Crystal, Symmetry, Case, Functional, Density of states within about 0.4 eV of the Fermi energy [states/eV per atom]
Sr2Ir4InGe3, "P-4m2, No. 115", "neutral germanium antisite on the iridium site (site 1 of 3), periodic cell with 30 atoms", r2SCAN+SOC, 0.456